DFT (PBEsol) predicts that Cs₂Ba₂Cl₅Br [No. 65] has an energy of formation of -2.28 eV/atom. DFT (PBEsol) gives cubic BaTiO₃ (relaxed from Pmmm) an energy of formation of -3.22 eV/atom. When BaTiO3 (P4mm) is measured, the formation enthalpy is -1659.8 kJ/mol (298 K).